Computed values

When Fe₄Rh₃Pt (I4/mmm) is calculated with r2SCAN meta-GGA, the formation energy is -0.21 eV per atom. As measured, CuFeO2 (delafossite, R-3m) has a density of 5.503 g/cm³ (calculated from lattice constants, X-ray cell). We ran r2SCAN+U on CuFeO₂ (Pca2₁) and found that its D_calc is 4.41 g/cm^3 and its formation energy with respect to competing phases is 133 meV/atom.